Computed values

r2SCAN+D4 run on C2H6S2 (P21/c) finished: bulk modulus K = 8 GPa
r2SCAN run on ordered Sc3.5In1.5N (Cmmm) finished: bulk modulus K = 97 GPa
r2SCAN run on Fe2Ni3 (P4/mmm) finished: bulk modulus K = 202 GPa
r2SCAN run on MgPtO3 (R3c) finished: bulk modulus K = 201 GPa